Computed values

compound, symmetry, case, method, result, experiment
ordered GaTe₀.₅Se₀.₅, #160, +1.5% uniaxial strain along [1-100], PBE+D3(BJ), atomic volume 27 A^3/atom, -
Ge3Sn2SiN8, Pm, +3% uniaxial strain along [100], DFT-PBEsol, atomic volume 13 A^3/atom, -
MnBSbO₅, #152, -, PBE+U, lattice parameter a 6.786 Å; c 7.277 Å, -
SnS₂, #122, -, MACE-MPA-0+D3(BJ) (machine-learned potential), ΔEf -0.4 eV/atom, SnS2 (P-3m1): formation enthalpy -40 kcal/mol (298 K)